| Formula | Theory | Energy change in the hop [eV] | Migration barrier [eV] |
|---|---|---|---|
| Be diffusion via the O-Ge-O path around site 8 in SiO2/Si(110) interface model B at a strain of +1.9% (Ge on a Si⁴⁺ site, Si-O-Si bond angles of 129° and 139°) | r2SCAN (CP2K, relaxed) | 0.053 | 0.937 |